{"formula": "PtAu (10-10) surface", "sg": "R-3m, no. 166", "case": "5.7 Å thin film", "xc": "PBEsol", "γ_surf [J m⁻²]": 1.7}
{"formula": "In2O3", "sg": "Pbcn", "case": "(100) surface, 12.0 Å film", "xc": "PBE", "remark": "doubtful: it includes the strain energy of another functional's geometry", "γ_surf [J m⁻²]": 1.0}
{"formula": "L11 PtCu", "sg": "R-3m", "case": "(10-10) surface, 5.5 Å film", "xc": "vdW-DF-C09", "remark": "doubtful: it includes the strain energy of another functional's geometry", "γ_surf [J m⁻²]": 2.5}
{"formula": "MoN", "sg": "P63/mmc", "case": "(11-20) surface, 7.1 Å film", "xc": "r²SCAN", "γ_surf [J m⁻²]": 2.6}
{"formula": "hexagonal close-packed elemental potassium (0001) surface", "case": "7.8 Å thin film", "xc": "PBE+D3(BJ)", "remark": "doubtful: it includes the strain energy of another functional's geometry", "γ_surf [J m⁻²]": 0.1, "observed": "K (bcc, Im-3m): mean surface energy = 0.149 J/m²"}
{"formula": "PtCo2Si6 (001) surface", "sg": "Immm, no. 71", "case": "17.1 Å thin film", "xc": "PBE", "remark": "doubtful: it includes the strain energy of another functional's geometry", "γ_surf [J m⁻²]": 1.7}
{"formula": "NaBi (110) surface", "sg": "P4/mmm, no. 123", "case": "7.2 Å thin film", "xc": "r2SCAN+rVV10", "remark": "doubtful: it includes the strain energy of another functional's geometry", "γ_surf [J m⁻²]": 0.5}
{"formula": "wurtzite GaSb", "sg": "P63mc", "case": "(10-10) surface, 3.7 Å film", "xc": "LAK", "remark": "doubtful: it includes the strain energy of another functional's geometry", "γ_surf [J m⁻²]": 0.4}
{"formula": "Ta3Mo3N4 (110) surface", "sg": "P4mm, no. 99", "case": "6.4 Å thin film", "xc": "SevenNet-l3i5 (machine-learned potential)", "γ_surf [J m⁻²]": 1.9}
{"formula": "RbScO2 (11-20) surface", "sg": "P63/mmc, no. 194", "case": "8.2 Å thin film", "xc": "SevenNet-l3i5 (machine-learned potential)", "γ_surf [J m⁻²]": 0.6}
{"formula": "trigonal tellurium (0001) surface", "sg": "P3221, no. 154", "case": "21.9 Å thin film", "xc": "PET-MAD-S 1.6 (machine-learned potential)", "γ_surf [J m⁻²]": 0.5}
{"formula": "hcp copper (0001) surface", "case": "10.3 Å thin film", "xc": "WC", "remark": "doubtful: it includes the strain energy of another functional's geometry", "γ_surf [J m⁻²]": 1.6, "observed": "Cu (Fm-3m): mean surface energy = 1.65 J/m²"}